First-principles data

[rev-vdW-DF2] MoBr4 adsorbed on Mo(110) precovered with 7.1 CH3 per nm², 1.12 nm² cell: shortest bond from adsorbate Mo to surface Mo = 2.61 Å, shortest bond from adsorbate Br to surface Mo = 2.62 Å, longest Mo-Br bond length within the adsorbate = 2.66 Å